Simulation summary

r²SCANh run on delafossite silver gallium oxide (R-3m, No. 166), Ti_{Ag} center, substituted fraction x = 1/7 (remark: doubtful: the moment doesn't fit the electron count, so bands are partly filled on this k-mesh) finished: computed largest spacing between adjacent energy levels near the Fermi level = 1.019 eV, computed energy of the lowest unoccupied state relative to the highest occupied state = 0.000 eV, net spin magnetisation per cell = 2.75 Bohr magnetons, maximum site-projected spin moment = 1.576 Bohr magnetons [measured: undoped AgGaO2 (α, delafossite, R-3m): band gap 2.38 eV]
r2SCAN meta-GGA run on NaBe4As3 (R-3m, No. 166) finished: a = 3.779 Å, unit cell dimension c = 31.09 Å
DFT (PBEsol) run on tetragonal triuranium silicide finished: computed band gap = 0.00 eV [measured: band gap 0 eV (metallic, no gap)]
PET-OMat-S (machine-learned potential) run on LaCoC (P21/c, No. 14), (010) face, 12.5 Å thick finished: specific surface energy = 1.13 J m⁻²